First-principles data

Task: estimate the DFT (PBEsol) result for the (0001) surface of alpha-quartz SiO2 [P3221] (9.2 Å film).
Answer: EA 4.78 eV
In experiments on SiO2 (phase not stated), the electron affinity is 0.9 eV.

Q: What does vdW-DF give for a neutral Ta vacancy (site 3 of 3) in TiTaAl2 [Amm2] (24-atom cell, from the pure elements) (remark: doubtful: it includes the strain energy of another functional's geometry)?
A: The defect formation energy is 1.14 eV.

Task: estimate the r2SCAN meta-GGA result for CdIn4S8Zn [F-43m].
Answer: formation energy from the elements -0.81 eV per atom

Task: estimate the r2SCAN meta-GGA result for a neutral O vacancy in CaPd3O4 [Pm-3n] (32-atom cell, from the pure elements).
Answer: defect formation energy 3.41 eV

Q: What does DFT-LDA give for Ni_{Pt} in L12 Au3Pt (1 in 8) (remark: doubtful: it includes the strain energy of another functional's geometry)?
A: The substitution energy is 0.32 eV.

Task: estimate the r²SCAN+D3(BJ)+SOC result for a sheet of Se4SnZr [P2/m] (2 layers).
Answer: density of states N(E) averaged over approximately EF ± 0.2 eV 0.170 states/eV per atom

Task: estimate the DFT (PBEsol) result for O4PtRh [Cmmm] (remark: doubtful).
Answer: formation energy from the elements -0.75 eV per atom

Q: What does r²SCAN+rVV10 give for AlGa4O12Sc3 [P1]?
A: The mean atomic volume is 11.2 Å3/atom.

Q: What does AM05 give for B_{i} (q = 0) in Be5Zr [P6/mmm] (54-atom cell, Zr-rich) (remark: doubtful: it includes the strain energy of another functional's geometry)?
A: The defect formation energy is 2.09 eV.

Task: estimate the DFT (PBE) result for Ruddlesden–Popper Ba3O7Zr2.
Answer: calculated largest gap near EF 3.224 eV and calculated energy gap between occupied and unoccupied states 3.224 eV

Q: What does PBE0@PBE give for the (010) surface of HgP4 [P21/c] (13.0 Å film)?
A: The EA is 3.81 eV.

Task: estimate the DFT-LDA result for Mg4SrTi [P-6m2] (remark: doubtful).
Answer: density of states N(E) averaged over approximately EF ± 0.4 eV 0.941 states/eV per atom